First-principles data

1. Nb3S2 [I4/mmm, no. 139]: r2SCAN+D3(BJ) (remark: without LO-TO splitting) highest zone-center phonon 335 cm⁻¹
2. Br2ClInSr [P21/m, no. 11]: PBEsol (remark: without LO-TO splitting) highest zone-center phonon 185 cm⁻¹